Simulation summary

At the r2SCAN+rVV10//rev-vdW-DF2 level, the dissociation of adsorbed CH2CH into adsorbed CH2 and CH on the Si-terminated Mo5Si3(110) surface (remark: not checked against measurements) shows a reaction energy (each species adsorbed separately) of -0.21 eV.
At the DD-r2SCAN level, the O-W pair (O_{i}–W_{Hf}) in m-hafnium oxide (in its lowest form at each charge) (remark: the supercell may bias an open shell's anisotropy; not checked against measurements) shows a lowest principal value of the elastic dipole (positive if it expands the crystal) (charge -1, Fermi level at the valence band top) of -9.9 eV, a middle principal value of the elastic dipole (positive if it expands the crystal) (charge -1, Fermi level at the valence band top) of -4.7 eV and a highest principal value of the elastic dipole (positive if it expands the crystal) (charge -1, Fermi level at the valence band top) of 3.0 eV.
According to scalar-relativistic LDA, an isolated pair of neutral Fe and Cs atoms (lowest electronic state found, relative to the separate atoms) (remark: not checked against measurements) has an interaction energy (1.3 Å apart) of 38.23 eV, an interaction energy (1.4 Å apart) of 23.78 eV, an interaction energy (1.5 Å apart) of 14.48 eV, an interaction energy (1.6 Å apart) of 8.499 eV, an interaction energy (1.8 Å apart) of 2.414 eV and an interaction energy (2 Å apart) of 0.189 eV.
At the HSE06 on r2SCAN geometries level, an O atom (bonded to 1 Ga and 2 Zn at 1.83 to 1.92 Å) in amorphous Ga-Zn-O with Ga:Zn = 5:1 (defect-free, quenched sample 2) (remark: such values missed their lab check; a learned potential made the glass) shows a quadrupole coupling C_Q of ¹⁷O of 4.48 MHz.
At the HSE06 on r2SCAN+rVV10 geometries level, a (111) SrTiO3/CaHfO3 perovskite SL (3 and 1 cation planes in turn, stress-free) (remark: not checked against measurements) shows an energy relative to 0.75 perovskite SrTiO3 + 0.25 perovskite CaHfO3 of 93.7 meV per formula unit.
At the HSE06 (relaxed in HSE06) level, interstitial H in amorphous InGaZnO4 of low density (5.24 g/cm³) (168-atom sample no. 3, Fermi level at the conduction band minimum, against ½H2) (remark: a learned potential made the glass; not checked against measurements) shows a formation energy at the most stable site (charge +1) of -1.12 eV, a formation energy at the most stable site (charge -1, counting only the hydride at -1) of 0.15 eV and a formation energy at the most stable site (charge -1, as a hydroxyl beside two trapped electrons) of -0.77 eV.
At the LAK on r2SCAN geometries level, an O atom (bonded to 1 In, 2 Ga and 1 Zn; 3.29 Å from the defect) at interstitial H (charge +1; as a hydroxyl; nearest metals In at 2.5 Å, Ga at 2.6 Å, In at 2.7 Å, In at 2.7 Å and In at 2.8 Å) in amorphous In-Ga-Zn oxide (In:Ga:Zn = 3:1:1) (remark: such values missed their lab check; a learned potential made the glass; the sign means little, as η is near 1) shows a quadrupole coupling C_Q of ¹⁷O of 1.55 MHz.
According to r2SCAN-D4/SMD//B3LYP-D4, HCl + Zn(OH)(OSn(OH)3)(H2O)2 = SnCl(OH)3 + Zn(OH)2(H2O)2 (aqueous, left to right) (undissociated molecules at 1 mol/L in pure water, no explicit solvent) (remark: checked against only a few measurements) has a Gibbs energy of reaction at 25 °C of -51.2 kJ/mol.
According to ωB97M-V//ωB97X-D3(BJ), the polar dissociation of an isolated Mo(CO)3(NH3) molecule to Mo(CO)2(NH3)⁻ and CO⁺ by electron impact (remark: not checked against measurements) has a thermochemical threshold energy at 0 K of 16.05 eV.
At the B3LYP-D4/C-PCM level, the third transition state in the aqueous cleavage of the Si-N bond of Si(OSiH3)2(NH2)-NHSiH3 (a cluster model of silicon oxynitride) by F⁻ (3 further explicit waters, etchant at 1 mol/L, associative path; at this point: Si-O forms and H transfer) shows a Si-N distance (bond to the leaving group) of 1.755 Å, a magnitude of the imaginary frequency of 90 cm-1, a Si-O distance (forming bond) of 2.628 Å and an angle between the forming bond and the bond to the leaving group of 83 degrees.
According to DFT (r2SCAN), orthorhombic Pt3Si (r2SCAN structure, axes c < a < b) has a product ρλ of resistivity and mean free path (constant mean free path, along a) of 35.0 ×10⁻¹⁶ Ω m², a product ρλ of resistivity and mean free path (constant mean free path, along b) of 23.6 ×10⁻¹⁶ Ω m², a product ρλ of resistivity and mean free path (constant mean free path, along c) of 29.3 ×10⁻¹⁶ Ω m² and a product ρλ of resistivity and mean free path (constant mean free path, from the conductivity's mean over directions) of 28.6 ×10⁻¹⁶ Ω m².
At the RPBE on rescaled rev-vdW-DF2 geometries level, Ir substituting for one W atom at a depth of 2.2 Å in W(110) (remark: the same calculation in rev-vdW-DF2 missed its lab check on pure metals) shows a substitution energy (Ir taken from solid Ir, W returned to solid W) of 0.72 eV and a segregation energy (from the like site 4.4 Å deep, negative if this site is favored) of 0.03 eV.
According to DFT (r2SCAN), a Cu-on-La substitution (CuLa) in hexagonal lanthanum oxide (in its lowest form at each charge) (remark: the supercell may bias an open shell's anisotropy; not checked against measurements) has a lowest principal value of the elastic dipole (positive if it expands the crystal) (charge -1, Fermi level at the valence band top) of -7.8 eV, a middle principal value of the elastic dipole (positive if it expands the crystal) (charge -1, Fermi level at the valence band top) of 0.2 eV and a highest principal value of the elastic dipole (positive if it expands the crystal) (charge -1, Fermi level at the valence band top) of 2.5 eV.
According to rev-vdW-DF2, adsorbed N2 on Si-terminated CoSi2(111) (remark: this method missed its lab check on binding energies) has a harmonic free energy of adsorption at 10 Pa (200 °C) of 0.77 eV, a harmonic free energy of adsorption at 10 Pa (300 °C) of 0.93 eV and a harmonic free energy of adsorption at 10 Pa (400 °C) of 1.10 eV.
According to DD-PBE0 on HSE06 geometries, N in an interstitial position (N_{i}) in 4H-silicon carbide (4H polytype, charge +2, spin 1/2, about Cs symmetry, nucleus: Si with 3 C at 1.83 to 1.86 Å and 1 N at 1.84 Å, 1.84 Å from the atom with the most spin, mean of 2 alike) (remark: the isotropic part lacks core polarization) has an isotropic ²⁹Si hyperfine coupling a of 9.29 MHz and an axial ²⁹Si hyperfine coupling b (A∥ = a + 2b) of -0.35 MHz.
According to ωB97M-V/SMD//B3LYP-D4, NH4⁺-assisted cleavage by F⁻ of the Si–O bond in a SiF3-OSi(OH)3 cluster representing SiO2 in water (3 further explicit waters, etchant at 1 mol/L, its parts already together, associative path) (remark: this method missed its lab check) has an electronic energy of the third intermediate relative to the separated reactants (adduct) of -80.5 kJ/mol, an electronic energy of the fourth transition state relative to the separated reactants (H transfer) of -80.4 kJ/mol, an electronic energy of the fourth intermediate relative to the separated reactants (adduct) of -92.6 kJ/mol, an electronic energy of the fifth transition state relative to the separated reactants (Si-O breaks) of -88.9 kJ/mol and an electronic energy of the product complex relative to the separated reactants of -110.6 kJ/mol.
At the ωB97M-V/SMD//B3LYP-D4 level, the aqueous cleavage of the Si-N bond of Si(NH2)2(OH)-NHSiH3 (a cluster model of silicon nitride) by HF with H3O⁺ (3 further explicit waters, etchant at 1 mol/L, its parts already together, associative path) (remark: this method missed its lab check) shows a Gibbs energy of the fourth transition state relative to the separated reactants (3 H transfers, 25 °C) of -77.1 kJ/mol, a Gibbs energy of the fourth intermediate relative to the separated reactants (adduct, 25 °C) of -136.3 kJ/mol, a Gibbs energy of the fifth transition state relative to the separated reactants (Si-N breaks, 25 °C) of -112.5 kJ/mol and a Gibbs energy of the product complex relative to the separated reactants (25 °C) of -146.1 kJ/mol.
At the transition-state theory on rev-vdW-DF2 level, a lone F ad-atom directly on GaN(10-10), with no layer in between (remark: the same calculation in r2SCAN+rVV10 missed its lab check on barriers; the prefactor is assumed, and may be tenfold off) shows a rate per path of hopping in the easiest direction (25 °C) of 2.8e+06 s⁻¹, a rate per path of hopping in the easiest direction (100 °C) of 6.7e+07 s⁻¹, a rate per path of hopping in the easiest direction (250 °C) of 2.7e+09 s⁻¹ and a rate per path of hopping in the easiest direction (400 °C) of 2.2e+10 s⁻¹.
According to rev-vdW-DF2, the reaction MoCl4* + SiH3* → MoCl3* + SiH3Cl* on Mo(111) (remark: this method puts whole depositions too far uphill) has a reaction energy (each species adsorbed separately) of -0.07 eV.
According to PBE0-D3(BJ)/SMD//B3LYP-D4 with 12 explicit outer waters, the reaction [MoO4]²⁻ + C2H4O2 ⇌ [MoO3(C2H3O2)(OH)]²⁻ in aqueous solution (ligand, in any protonation state: acetate) (remark: not checked against measurements, and ωB97M-V/SMD's mean absolute error on binding constants is 1.8 log units; a species often fell apart among outer waters) has a log10 of the equilibrium constant at 25 °C of -3.8.
According to PBE0-D3(BJ)//ωB97X-D3(BJ), the gas-phase dissociative electron attachment e⁻ + SbH2(NMe2) → SbH(NMe2) + H⁻ (remark: not checked against measurements) has a thermochemical threshold energy at 0 K of 1.95 eV.
At the r2SCAN+rVV10 level, the reaction Hf(acac)* + Hacac(g) → Hf(acac)2* + H* (on O) at a top Hf atom (originally bonded to 6 O) on bare monoclinic HfO2(-111) (1.31 nm² cell) (remark: not checked against measurements; a state may be metastable; crowded by its periodic images) shows a reaction energy of the ligand's uptake of -2.30 eV.
According to r2SCAN+rVV10//rev-vdW-DF2, the reaction Si3H8* → SiH3SiHSiH3* + H* on Ru/Si-terminated CsCl-type RuSi(110) precovered with 1.2 dmbd per nm² (1.7 nm² cell, dmbd: 2,3-dimethylbutadiene) (remark: not checked against measurements; an adsorbate has partly split; it may split as it lands; a bond is so stretched that an adsorbate may be little more than its pieces; an adsorbed state may be short-lived) has a reaction energy (each species adsorbed separately) of 0.60 eV.
At the PW6B95-D3(BJ)//ωB97X-D3(BJ) level, the gas-phase reaction of Ru(CO)3 with NH3 giving the oxidative-addition product RuH(NH2)(CO)3 (remark: the same calculation in ωB97M-V missed its lab check on activation energies) shows an activation enthalpy at 298 K (from separated reactants, singlet path) of -22.7 kJ/mol.
At the ωB97X-D3(BJ) level, the gas-phase ligand-exchange reaction HfF4 + BH3 → HfHF3 + BH2F shows a reaction entropy at 298 K and 1 bar of 24.8 J/(mol K) and a zero-point contribution to the reaction enthalpy of 1.4 kJ/mol.
According to r2SCAN with half a core hole, an O atom (of a hydroxyl; neighbours Ga at 1.92 Å (which has 5 O), In at 2.21 Å (6 O), In at 2.52 Å (6 O); H at 0.969 Å; 0.97 Å from the defect) at interstitial H (charge +1; as a hydroxyl; nearest metals Ga at 2.4 Å, In at 2.6 Å, Ga at 2.9 Å, In at 3.0 Å and In at 3.2 Å) in amorphous In-Ga-O with In:Ga = 1:1 (1 eV broadening, energy scale calibrated to ZnO's measured peak) (remark: such values missed their lab check; a learned potential made the glass) has an onset of the O K-edge absorption (where the cross-section reaches 0.25 Mb) of 534.33 eV, a centroid of the O K-edge absorption (over 528 to 548 eV) of 540.30 eV, a peak energy of the O K-edge absorption (1st of 3 peaks) of 536.8 eV, a peak energy of the O K-edge absorption (2nd of 3 peaks) of 539.2 eV and a peak energy of the O K-edge absorption (3rd of 3 peaks) of 546.7 eV.
At the DFT (r2SCAN) level, an O atom (bonded to 2 In and 1 Ga; 3.13 Å from the defect) at an O vacancy (charge 0; the missing O was bonded to 1 In and 2 Ga; nearest metals In at 1.5 Å, Ga at 1.7 Å, Ga at 2.8 Å, Zn at 3.2 Å and Zn at 3.3 Å) in a-InGaZnO (In:Ga:Zn = 2:1:1) (remark: not checked against measurements; a learned potential made the glass; with the core hole its sign may differ) shows an initial-state O 1s binding-energy shift (relative to its element's mean in the defect-free film) of 0.16 eV and an initial-state O 1s binding-energy shift (relative to the same atom without the defect) of -0.15 eV.
According to r2SCAN on r2SCAN+rVV10 geometries, a surface Zr atom (bonded to 6 O, and to O of the adsorbate; 1.1 Å below the adsorbate-free surface's top heavy atom; one of 2 alike) beside the adsorbed product of the step MoO2Cl2 → MoO2Cl* + Cl* on pristine monoclinic ZrO2(-111) (coverage 0.75 per nm²) (remark: the product may have lower forms) has a Bader charge of Zr (ground state) of 2.65 e, a Bader charge of Zr (with the core hole, counting its charge) of 2.71 e and a range of the initial-state Zr 3d5/2 shifts over the like atoms (highest less lowest) of 0.30 eV.
According to r2SCAN+rVV10, single In atom on freestanding 1H-MoS2 monolayer with two adjacent S vacancies in the top S layer (remark: not checked against measurements) has a barrier to pass through the sheet from where it lands (from above) of 4.82 eV and a barrier to pass through the sheet from where it lands (from below) of 4.48 eV.
According to DFT (r2SCAN), the (431)[-111] Σ13 symmetric tilt GB in CsCl-structured NiAl (remark: not checked against measurements) has a work of separation of 2.76 J/m².
According to LAK on r2SCAN geometries, InGaZnO4:Hf (R3m, 25% substitution on the Zn site, [Hf] = 3.1×10²¹ cm⁻³) (crystal with Ga and Zn in separate layers, periodic array of neutral dopants, at the undoped r2SCAN lattice, no spin-orbit coupling) (remark: the same calculation in HSE06 missed its lab check) has a rise of the absorption edge (undoped host with as many electrons in rigid bands) of 2.670 eV, an optical effective mass (undoped host with as many electrons in rigid bands) of 0.780 m_e and a unscreened plasma energy (undoped host with as many electrons in rigid bands) of 3.29 eV.
According to transition-state theory on ωB97M-V//r2SCAN+rVV10, the reaction O-H* + Ta(NtBu)(NMe2)3 → O-Ta(NtBu)(NMe2)2* + HNMe2 (Ta(NtBu)(NMe2)3 = (tert-butylimido)tris(dimethylamido)tantalum) on a-SiO2 with a surface OH coverage of 4.1 per nm² (1.45 nm² cell, gas at 10 Pa) (remark: r2SCAN+rVV10 missed its lab check on sticking probabilities; a lower path may exist; one patch of a glass that a learned potential made; the saddle may be that of another motion; the slab has a lower form) has a log10 of the net rate per site in s⁻¹, ignoring competing reactions (150 °C) of 4.1, a log10 of the net rate per site in s⁻¹, ignoring competing reactions (250 °C) of 4.1, a log10 of the net rate per site in s⁻¹, ignoring competing reactions (350 °C) of 4.0 and a log10 of the net rate per site in s⁻¹, ignoring competing reactions (450 °C) of 3.5.